Calculated properties

- Mg3RhAl3Si2 (space group P-62m), (10-10) surface, 17.4 Å film: PBEsol density of states within about 0.2 eV of the Fermi level 0.336 states/eV per atom
- Bi4Ge3O12 (space group I-43d): HSE06 computed widest gap near the Fermi level 4.977 eV, computed gap between filled and empty levels 4.977 eV [observed: band gap 4.1 eV (eulytite, 298 K, approximate value)]